Simulation summary

orthorhombic ZrNb5 (#65) was studied in SevenNet-0 (machine-learned potential), where its E_f equals 0.06 eV/atom. Experimentally, unstrained SiO2 (α-tridymite) has a density of 2.26 g/cm³. Experimentally, unstrained SiO2 (β-cristobalite, I-42d) has a = 5.07, c = 7.17 Å. Within r2SCAN meta-GGA, tetragonal SiO2 (#122) ([110] axis strained uniaxially by +1%) is found to have a unit-cell edge length a of 4.976 Å, a c-axis lattice parameter of 7.299 Å, a mass per unit volume of 2.208 g/cc, a mean distance to the closest neighbouring atom of 1.613 Å, a min. Si–1NN distance of 1.613 Å and a first-shell Si bond distance (max.) of 1.613 Å. Ir2Au (I4/mmm) was studied in optB88-vdW, where its mean atomic volume equals 15.9 Å³ per atom. Within HSE06 hybrid DFT, Ba2SSe (R3m) is found to have a calculated band gap of 3.02 eV. Within HSE06 hybrid DFT, trigonal SrMgZn2Ga2 (#164) is found to have an E_f of -0.30 eV/atom. Within r2SCAN meta-GGA, In2SSe2 (Cc) is found to have an electron effective mass m* of 0.18 m0. Within r2SCAN meta-GGA, tetragonal AuIn3As2Te2 (#115) (pressure: 4 GPa) (remark: without LO-TO splitting) is found to have a maximum zone-center phonon frequency (no LO-TO splitting) of 227 cm^-1. Within r2SCAN meta-GGA, C (Fd-3m) (-2.4% biaxial strain in the (110) plane) is found to have an elastic strain energy of 27.64 meV per atom and a mean in-plane stress σ∥ (positive = tensile) of -33.51 GPa. Within HSE06 hybrid DFT, rhombohedral Ti2TaMo2 (#166) is found to have a calculated band gap of 0.00 eV. orthorhombic CaGeO3 perovskite (ε_biax = -0.75% in the (100) plane) was studied in HISS, where its calculated band gap equals 4.98 eV. Within DFT (PBEsol), monoclinic LaYSc2Au4Ga4 (#12) is found to have a DOS within ~0.4 eV of EF of 0.546 states/eV per atom. ZrTi5O3 (P31m) was studied in DFT (PBEsol), where its lowest zone-center optical phonon frequency (negative if imaginary) equals 143.3 cm^-1.